Simulation summary

Q: What does rev-vdW-DF2 give for the reaction of adsorbed MoO₂(NH)Cl to form adsorbed MoO₂(HCl)N at the molybdenum/nitrogen-terminated (001) face of beta-phase Mo₂N (remark: this method puts whole depositions too far uphill; the program warned about an electronic state)?
A: The reaction energy relative to isolated adsorbed species, without coadsorbate interactions is 2.27 eV.

Task: estimate the r2SCAN result for tetragonal Hf₀.₅Zr₀.₅O₂:Te (P42/nmc, Te at 12.5% of cations) (unstressed, disorder represented by a single Hf₁₄Zr₁₄Te₄O₆₄ quasirandom cell) (remark: the same calculation in r2SCAN+rVV10 missed its lab check; the tetragonal cell is distorted, and is tetragonal only on average; the cell is held, and may deform if free; functionals disagree widely).
Answer: mean strain-clamped static permittivity, electronic plus ionic 31.5, smallest principal value of εr^S (static) 25.0, middle eigenvalue of the static dielectric tensor at fixed strain 31.3 and greatest principal value of the static relative permittivity tensor at zero strain change 38.2

Task: estimate the ωB97M-V/SMD//B3LYP-D4 result for the aqueous oxidation of the Si-H bond of Si(SiH3)(NH2)(OH)-H (a cluster model of silicon with nitrogen) by H2O2 (explicit solvation by 3 extra waters, 1 molar etchant, oxidation in more than one elementary step) (remark: this method missed its lab check; probably too high, as this functional overestimates saddles with a long O-O bond).
Answer: Gibbs energy of the third transition state relative to the separated reactants (H-O forms, Si-H breaks, O-O breaks and 2 H transfers, 25 °C) 76.7 kJ/mol

Task: estimate the r2SCAN-D4/SMD//B3LYP-D4 result for aqueous Ge-O scission with H₂O₂ as the etching species (no O-O cleavage, GeF₃-OGe(OH)₃ cluster for GeO₂) (3 added explicit waters, c(etchant) = 1 mol/L, along the associative path) (remark: this method missed its lab check).
Answer: G(fifth intermediate, adduct) − G(separated reactants) at 25 °C -20.8 kJ/mol, free energy of the sixth transition state (Ge-O bond breaking) relative to the isolated reactants at 25 °C -10.3 kJ/mol and product-complex free energy at 25 °C, referenced to the free reactants -34.6 kJ/mol

Task: estimate the r2SCAN+rVV10 result for a full inhibitor layer of (dimethylamino)trimethylsilane (bound by SiMe3(NMe2) + H* → SiC3H9* + C2H7N) on a-SiO₂ (4.1 OH/nm²) (1.45 nm² slab cell, inhibitor loading 2.8 molecules/nm²) (remark: one patch of a glass that a learned potential made; the slab has a lower form).
Answer: largest gap diameter with the least tightly bound molecule missing 5.1 Å, covered area fraction (van der Waals spheres) 0.79, diameter of the largest gap in the layer 3.2 Å and mean h_top of the molecules, measured from the surface 3.1 Å

Task: estimate the HSE06 result for Se-site Te in free-standing 2H-WSe₂ single layer.
Answer: favoured charge state q for EF in the middle of the gap 0.00 e and q of the only stable charge state 0.00 e

Q: What does r2SCAN+rVV10//rev-vdW-DF2 give for the reaction Ru(cyclo[C(CH2CH2)CHCHCHCH])(EtCp)* → Ru(EtCp)* + cyclo[C(CH2CH2)CHCHCHCH]* on Ru(10-11) (remark: this method puts whole depositions too far uphill)?
A: The reaction energy relative to isolated adsorbed species, without coadsorbate interactions is -0.84 eV.

Task: estimate the r2SCAN ΔSCF on r2SCAN+rVV10 geometries result for a Cl atom (in Cl3Hf; bonded to Hf; one of 3 alike) of the adsorbed product of the step O-H* + HfCl4 → O-HfCl3* + HCl on Si(100)-(2×1) slab with one OH at the same end of every dimer in a row and one H at the opposite end (adsorption density 0.85 nm⁻²) (remark: not checked against measurements; the product may have lower forms).
Answer: Cl 2p3/2 binding energy minus that of Cl bonded to Hf in gaseous HfCl₄ -2.54 eV, Cl 2p3/2 XPS shift due to initial-state effects, relative to Hf-bound Cl in HfCl₄ vapor -1.36 eV and final-state relaxation contribution to the Cl 2p3/2 chemical shift from chlorine bonded to hafnium in the free HfCl₄ molecule -1.18 eV

Task: estimate the r2SCAN-D4//ωB97X-D3(BJ) result for the reaction SiF(OH)(g) → Si(OH)(g) + F(g) (remark: not checked against measurements).
Answer: bond cleavage energy at 0 K 6.42 eV

Task: estimate the HSE06 ΔSCF on r2SCAN geometries result for the Hᵢ–Si_N center in β-Si₃N₄ (charge 0, on the N site with 3 Si at 1.73 to 1.74 Å, atom: N with 3 Si at 1.76 Å, 4.7 Å from the defect) (remark: such values missed their lab check).
Answer: nitrogen 1s core-electron binding energy minus its value at the same site in the defect-free lattice 0.35 eV and N 1s XPS chemical shift vs. the mean of all nitrogen sites in the defect-free crystal 0.45 eV

Q: What does CCSD(T)//ωB97X-D3(BJ) give for the gas-phase dissociative ionization e⁻ + InHMe2 → InMe2⁺ + H + 2 e⁻ (remark: not checked against measurements)?
A: The 0 K thermochemical threshold energy is 8.87 eV.

Task: estimate the rev-vdW-DF2 result for MoCl₂_ads + H_ads → MoCl_ads + HCl_ads on the Si termination of hexagonal MoSi₂(10-11) (remark: this method puts whole depositions too far uphill; a bond is so stretched that an adsorbate may be little more than its pieces).
Answer: reaction energy relative to isolated adsorbed species, without coadsorbate interactions 1.16 eV

Task: estimate the transition-state theory on HSE06-D3(BJ)//r2SCAN+rVV10 result for dichlorobis(cyclopentadienyl)hafnium adsorbed on a full inhibitor layer of acetic acid (bound by AcOH + OH* → C2H3O2* + H2O; 6.7 per nm²), less one molecule per cell, on a-HfO₂ (6.7 OH/nm²) (1.19 nm² surface unit cell) (remark: not checked against measurements; a better pose may have been missed; one patch of a glass that a learned potential made; with estimated vibrations).
Answer: Arrhenius activation energy Ea,des for desorption of the intact molecule, T = 250 °C 0.71 eV, log10 of the rate constant for non-dissociative desorption in s⁻¹ at 150 °C 9.2, log10 of the rate constant for non-dissociative desorption in s⁻¹ at 250 °C 10.8 and log10 of the rate constant for non-dissociative desorption in s⁻¹ at 350 °C 11.9

Q: What does B2GP-PLYP-D3(BJ)//ωB97X-D3(BJ) give for gaseous MeCp (name: methylcyclopentadienyl radical) (remark: a ground state's spin is unsure)?
A: The adiabatic ionisation energy is 7.88 eV.

Q: What does r2SCAN+rVV10 give for anatase TiO₂ co-doped with 4 In and 4 Ta on Ti sites per 8 formula units (most stable configuration found, cell and ions fully relaxed, P2/c symmetry) (remark: not checked against measurements)?
A: The shortest crystallographic axis length is 3.959 Å, the median of the lattice constants a, b and c is 3.959 Å, the longest lattice parameter is 10.507 Å, the formula unit volume Vfu is 41.16 Å^3 and the maximum atomic offset with respect to the ideal structure is 0.14 Å.

Q: What does r2SCAN give for an unsupported Ø 0.58 nm nanowire with [010] axial orientation, made of RhSi in Pnma (Rh₃Si₃ per period, 6 atoms in total) (remark: not checked against measurements)?
A: The excess energy with respect to bulk at 0 K is 1.220 eV per atom and the energy relative to bulk, normalised to the nominal surface area (T = 0 K) is 2.08 J m⁻².